## IrO2 [P42/mnm], S trapped at a vacancy of Ir, S next to 3 O, including the vacancy's formation, S taken from S2 gas, removed Ir referred to the pure element
PBEsol on rescaled r²SCAN geometries results
remark: not checked against measurements
solution energy (without zero-point energy): 1.65 eV
solution energy (with zero-point energy from r2SCAN): 1.71 eV

## hexagonal MoP [P-6m2], gallium in an interstitial position (Ga_i)
PBEsol on r²SCAN geometries results
remark: not checked against measurements
solution energy (against bulk Ga): 5.49 eV

## hexagonal Pd2Si [P-62m], osmium on the palladium site (Os_Pd), lowest-energy inequivalent site, rich limits bounded by the elemental phases or spontaneous vacancy formation, competing compounds not considered
PBEsol on r²SCAN geometries results
remark: not checked against measurements
solution energy (Pd-rich, Os from bulk Os): 1.72 eV
solution energy (Si-rich, Os from bulk Os): 0.57 eV

## a-Y2Si2O7, one triplet O2 molecule, most stable location in one simulation box, center-to-nearest-atom distance in undisturbed glass: 2.59 Å, shortest O···O contact: 2.69 Å
r²SCAN on r²SCAN+rVV10 geometries results
remark: not checked against measurements; a learned potential made the glass; the search can miss sites where the gas takes an electron or reacts
solution energy (from the free gas, negative if bound): 0.32 eV

## ZrSi2 [Cmcm], Al on Si's site, the lowest of the inequivalent sites, rich limits set by the pure elements or spontaneous vacancies, ignoring other compounds
r2SCAN meta-GGA results
remark: not checked against measurements
solution energy (Zr-rich, Al from bulk Al): -0.90 eV
solution energy (Si-rich, Al from bulk Al): -0.11 eV

## trigonal W2C [P-31m], zinc on the tungsten site (Zn_W)
PBEsol on r²SCAN geometries results
remark: not checked against measurements
solution energy (against bulk Zn and bulk W): 1.37 eV

## W [Pm-3n], Re on W's site, the lowest of the inequivalent sites
r2SCAN meta-GGA results
remark: not checked against measurements
solution energy (against bulk Re): -0.30 eV

## hexagonal MoC [P-6m2], chromium on the molybdenum site (Cr_Mo)
RPBE on r²SCAN geometries results
remark: not checked against measurements
solution energy (against bulk Cr and bulk Mo): 0.66 eV

## CuAl2 [I4/mcm], La on Cu's site
RPBE on r²SCAN geometries results
remark: not checked against measurements; the whole cell distorts, so it may depend on the cell's size
solution energy (against bulk La and bulk Cu): 2.61 eV

## hexagonal Ti [P63/mmc], argon in an interstitial position (Ar_i), ground-state configuration, Ar in 6-fold Ti coordination, gaseous Ar as reservoir
RPBE on rescaled r²SCAN geometries results
remark: not checked against measurements
solution energy (without zero-point energy): 6.63 eV
solution energy (with zero-point energy from r2SCAN): 6.68 eV

## Mo2C [Pbcn], Nb on Mo's site
PBEsol on r²SCAN geometries results
remark: not checked against measurements
solution energy (against bulk Nb and bulk Mo): -0.67 eV

## hexagonal TaN [P-62m], cadmium on the tantalum site (Cd_Ta), lowest-energy inequivalent site, rich limits bounded by the elemental phases or spontaneous vacancy formation, competing compounds not considered
RPBE on r²SCAN geometries results
remark: not checked against measurements; may not be converged with the cell's size
solution energy (Ta-rich, Cd from bulk Cd): 4.11 eV
solution energy (N-rich, Cd from bulk Cd): 2.14 eV

## amorphous La2O3 with one added Sb atom, charge +2, Fermi level at the gap centre, ⟨lowest-energy site⟩ averaged over the simulation cells
r²SCAN+rVV10 on r²SCAN geometries results
remark: not checked against measurements; a learned potential made the glass; the glass settled further in some cells
solution energy (against bulk Sb): -0.11 eV
solution energy (against a free Sb atom): -2.90 eV

## hexagonal Ti2AlC [P63/mmc], nickel on the titanium site (Ni_Ti)
r2SCAN meta-GGA results
remark: not checked against measurements
solution energy (against bulk Ni and bulk Ti): 2.68 eV

## borosilicate glass with 4 B per 15 Si and one extra Ca atom, charge +2, Fermi level at the gap centre, ⟨lowest-energy site⟩ averaged over the simulation cells
PBEsol on r²SCAN geometries results
remark: not checked against measurements; the glass is a bond-switching model
solution energy (against bulk Ca): -1.43 eV
solution energy (against a free Ca atom): -3.54 eV

## an extra La atom in densified amorphous SiO2, charge +3, Fermi level at mid-gap, mean over cells' lowest sites
PBEsol on r²SCAN geometries results
remark: not checked against measurements; the glass is a bond-switching model
solution energy (against bulk La): -0.61 eV
solution energy (against a free La atom): -5.36 eV

## tetragonal TiTaN2 [I41/amd], vanadium in an interstitial position, alloy with an ordered atomic arrangement
RPBE on r²SCAN geometries results
remark: not checked against measurements
solution energy (against bulk V): 6.11 eV

## amorphous W2C with one added Si atom, relaxed from the largest voids, site-averaged
r2SCAN meta-GGA results
remark: not checked against measurements; a learned potential made the glass; an estimate, as the glass settled further at some sites; the glass settled further at some sites
solution energy (against bulk Si): 0.46 eV

## amorphous GeS2 with one added Ir atom, charge -1, Fermi level at the gap centre, ⟨lowest-energy site⟩ averaged over the simulation cells
r²SCAN+rVV10 on r²SCAN geometries results
remark: not checked against measurements; a learned potential made the glass; the guest binds to a flaw of the glass in some cells
solution energy (against bulk Ir): -0.26 eV
solution energy (against a free Ir atom): -7.84 eV

## tetragonal Ru2Al3 [I4/mmm], V_Ru–S complex, S with 4 Ru and 5 Al neighbors, one Al leaving its site to form the antisite Al_Ru, incl. vacancy formation, μ_S from H2S consumed and H2 released, μ_Ru from pure Ru
RPBE on rescaled r²SCAN geometries results
remark: not checked against measurements
solution energy (without zero-point energy): 1.91 eV
solution energy (with zero-point energy from r2SCAN): 1.84 eV

## tetragonal TiAl3 [I4/mmm], vanadium on the titanium site, chemical potentials bounded by the elemental phases or spontaneous vacancy formation, competing compounds not considered
PBEsol on r²SCAN geometries results
remark: not checked against measurements
solution energy (Ti-rich, V from bulk V): 0.54 eV
solution energy (Al-rich, V from bulk V): -1.08 eV

## amorphous WN with one added Ga atom, relaxed from the largest voids, site-averaged
PBEsol on r²SCAN geometries results
remark: not checked against measurements; a learned potential made the glass; the glass settled further at some sites; an estimate, as the glass settled further at some sites
solution energy (against bulk Ga): 0.62 eV

## HfB2 [P6/mmm], Ag on Hf's site
PBEsol on r²SCAN geometries results
remark: not checked against measurements; may not be converged with the cell's size
solution energy (against bulk Ag and bulk Hf): 6.02 eV

## cubic NiSi2 [Fm-3m], cobalt on the silicon site (Co_Si)
RPBE on r²SCAN geometries results
remark: not checked against measurements
solution energy (against bulk Co and bulk Si): 0.01 eV

## CoAl [Pm-3m], He trapped at a vacancy of Co, He next to 8 Al and 6 Co, including the vacancy's formation, He taken from He gas, removed Co referred to the pure element
r2SCAN meta-GGA results
remark: not checked against measurements; run without spin, though r2SCAN would give the crystal moments
solution energy (without zero-point energy): 3.14 eV
solution energy (with zero-point energy): 3.24 eV

## cubic Ta [Im-3m], bromine in an interstitial position (Br_i), ground-state site, Br–Ta coordination number 6, bromine uptake from HBr with H2 evolution
PBEsol on rescaled r²SCAN geometries results
remark: not checked against measurements
solution energy (without zero-point energy): 4.37 eV
solution energy (with zero-point energy from r2SCAN): 4.39 eV

## amorphous Si52N56H16 (a model of Si-rich SiN:H at 13 at.% H concentration), one N2 molecule, guest in the most stable position of one cell, its centre 2.54 Å from the nearest atom of the empty glass, nearest guest–host pair N–H at 2.44 Å
r²SCAN on r²SCAN+rVV10 geometries results
remark: not checked against measurements; the glass is a bond-switching model; for the intact gas, which may also react with the glass
solution energy (from the free gas, negative if bound): 0.09 eV

## additional Rh atom in BPSG containing three B and two P atoms for every 14 Si atoms, charge +1, Fermi level at the gap centre, ⟨lowest-energy site⟩ averaged over the simulation cells
HSE06 on r²SCAN geometries results
remark: not checked against measurements; the glass is a bond-switching model
solution energy (against a free Rh atom): -2.27 eV

## orthorhombic RhSi [Pnma], sodium on the silicon site (Na_Si), chemical potentials bounded by the elemental phases or spontaneous vacancy formation, competing compounds not considered
r2SCAN meta-GGA results
remark: not checked against measurements
solution energy (Rh-rich, Na from bulk Na): 1.57 eV
solution energy (Si-rich, Na from bulk Na): 3.27 eV

## cubic RuAl [Pm-3m], rhodium on the aluminum site (Rh_Al), chemical potentials bounded by the elemental phases or spontaneous vacancy formation, competing compounds not considered
r2SCAN meta-GGA results
remark: not checked against measurements
solution energy (Ru-rich, Rh from bulk Rh): 0.88 eV
solution energy (Al-rich, Rh from bulk Rh): 2.31 eV

## Mo3Si [Pm-3n], S trapped at a vacancy of Si, S next to 12 Mo, including the vacancy's formation, S taken from S2 gas, removed Si referred to the pure element
r²SCAN+rVV10 on rescaled r²SCAN geometries results
remark: not checked against measurements
solution energy (without zero-point energy): 1.74 eV
solution energy (with zero-point energy from r2SCAN): 1.75 eV

## Mo3Al [Pm-3n], Mn on Mo's site
r2SCAN meta-GGA results
remark: not checked against measurements
solution energy (against bulk Mn and bulk Mo): 0.69 eV